First-principles data

When In2Al3AsBi4 (R3m) is calculated with MGGAC, the density of states within about 0.2 eV of the Fermi level is 0.034 states/eV per atom. When W3Cu2 (I4/mmm) is calculated with HSE12s+SOC, the density of states within about 0.2 eV of the Fermi level is 0.514 states/eV per atom. When NiAs-type AlAs (P63/mmc) (-2.4% biaxial strain in the (0001) plane) is calculated with LDA, the density of states within about 0.2 eV of the Fermi level is 0.230 states/eV per atom, the mean Fermi velocity is 6.272 10⁵ m/s and the mean in-plane stress, positive in tension is -4.249 GPa. We ran r2SCAN+rVV10 on 3R-TaS2 and found that its density of states within about 0.2 eV of the Fermi level is 0.748 states/eV per atom and its mean Fermi velocity is 2.692 10⁵ m/s. We ran r2SCAN+SOC on Hf6CNO (P312) (-4.5% uniaxial strain along [1-100]) and found that its density of states within about 0.2 eV of the Fermi level is 0.622 states/eV per atom. When TiPd2 (I4/mmm) (-1% uniaxial strain along [001]) is calculated with SOGGA11, the density of states within about 0.2 eV of the Fermi level is 0.748 states/eV per atom, the mean Fermi velocity is 3.031 10⁵ m/s, the energy relative to the unstrained cell is 0.673 meV/atom and the uniaxial stress, positive in tension is -1.175 GPa. We ran LDA on Zr3SiC (Pm-3m) and found that its density of states within about 0.2 eV of the Fermi level is 0.736 states/eV per atom. When CaZn2GaAl (Imm2) is calculated with PBEsol, the density of states within about 0.2 eV of the Fermi level is 0.364 states/eV per atom, the Drude plasma energy (mean over directions) is 6.004 eV and the resistivity times mean free path, ρλ (mean over directions) is 11.75 10⁻¹⁶ Ω m². When Y3InO (Pm-3m) is calculated with HSE06, the density of states within about 0.2 eV of the Fermi level is 0.525 states/eV per atom, the shear modulus (Hill average) is 49.01 GPa, the Young's modulus (Hill average) is 123.5 GPa, the elastic constant C11 is 144.2 GPa, the elastic constant C12 is 56.31 GPa and the elastic constant C44 is 52.72 GPa. When BaAu2ZnGa (I-4m2) is calculated with TM, the density of states within about 0.2 eV of the Fermi level is 0.492 states/eV per atom. When Sc3PdGa3Ge2 (P-62m) is calculated with LDA, the density of states within about 0.2 eV of the Fermi level is 0.454 states/eV per atom. When Ga3AsSb2 (P3m1) (at 6 GPa) is calculated with optB86b-vdW, the density of states within about 0.2 eV of the Fermi level is 0.028 states/eV per atom. We ran r2SCAN on MgAg2Zn (P4/mmm) and found that its density of states within about 0.2 eV of the Fermi level is 0.249 states/eV per atom, its Drude plasma energy (mean over directions) is 8.687 eV, its Drude plasma energy (in the basal plane) is 8.716 eV, its Drude plasma energy (along c) is 8.629 eV, its resistivity times mean free path, ρλ (mean over directions) is 9.266 10⁻¹⁶ Ω m² and its resistivity times mean free path, ρλ (in the basal plane) is 9.121 10⁻¹⁶ Ω m². When NbCoMo4 (Cmm2) is calculated with HISS, the density of states within about 0.2 eV of the Fermi level is 0.463 states/eV per atom. When GaAs (P63/mmc) is calculated with HSE06, the density of states within about 0.2 eV of the Fermi level is 0.330 states/eV per atom. We ran HSE06 on BiCu2Sn4 (R-3m) (remark: doubtful) and found that its density of states within about 0.2 eV of the Fermi level is 0.357 states/eV per atom. We ran HSE06 on PtNiCu2Al4 (Pmmm) and found that its density of states within about 0.2 eV of the Fermi level is 0.189 states/eV per atom. When Sc3HfAl2C2 (P3m1) (on the lattice of Sc3HfSn2C2) is calculated with LDA, the density of states within about 0.2 eV of the Fermi level is 0.667 states/eV per atom. We ran LDA on RuNiCuAl3 (P4mm) and found that its density of states within about 0.2 eV of the Fermi level is 0.374 states/eV per atom. We ran BEEF-vdW on WMo8 (I4/mmm) (+2.4% biaxial strain in the (100) plane) and found that its density of states within about 0.2 eV of the Fermi level is 0.643 states/eV per atom. When Ge4Si3C (Pm) (-3.6% biaxial strain in the (100) plane, other dimensions held) is calculated with PBEsol, the density of states within about 0.2 eV of the Fermi level is 0.181 states/eV per atom, the energy relative to the unstrained cell is 33.32 meV/atom and the mean in-plane stress, positive in tension is -8.397 GPa. We ran LDA on LaCo5Al2 (I4/mmm) and found that its density of states within about 0.2 eV of the Fermi level is 1.121 states/eV per atom, its spin polarisation near the Fermi level is -45.29 % and its largest spin moment on one atom is 1.089 μB. When YC2 (C2/m) is calculated with LDA, the density of states within about 0.2 eV of the Fermi level is 0.119 states/eV per atom. When TaPt2S3Se3 (P3m1) (-0.8% uniaxial strain along [1-100]) is calculated with HSE06+D3(BJ), the density of states within about 0.2 eV of the Fermi level is 0.197 states/eV per atom, the energy relative to the unstrained cell is 0.480 meV/atom and the uniaxial stress, positive in tension is -1.098 GPa. We ran mBEEF on VPd (Pmma) and found that its density of states within about 0.2 eV of the Fermi level is 1.205 states/eV per atom and its mean Fermi velocity is 2.884 10⁵ m/s. When BaCdCu2P2 (P-3m1) (on the lattice of BaMgCu2P2) is calculated with LDA, the density of states within about 0.2 eV of the Fermi level is 0.077 states/eV per atom. When W3As4 (I4/mmm) is calculated with HISS, the density of states within about 0.2 eV of the Fermi level is 0.495 states/eV per atom. We ran vdW-DF3-opt2 on BaLaZn2Sn2 (P-3m1) (on the lattice of BaSrZn2Sn2) and found that its density of states within about 0.2 eV of the Fermi level is 0.490 states/eV per atom. We ran HSE06 on Pd5AuAg2 (P2/m) and found that its density of states within about 0.2 eV of the Fermi level is 0.555 states/eV per atom. When Ga2AlN2Sb (Cm) is calculated with HSE06, the density of states within about 0.2 eV of the Fermi level is 0.163 states/eV per atom. We ran HISS+SOC on ZrWAg (P4/nmm) and found that its density of states within about 0.2 eV of the Fermi level is 0.376 states/eV per atom. When hexagonal Mn3Ge (+0.8% biaxial strain in the (0001) plane) is calculated with LDA+SOC, the density of states within about 0.2 eV of the Fermi level is 1.574 states/eV per atom, the largest spin moment on one atom is 2.010 μB and the largest orbital moment on one atom, in size is 0.027 μB. As measured, unstrained Mn3Ge (hexagonal, P63/mmc) has an ordered moment of 2 μB (for Mn, neutron diffraction).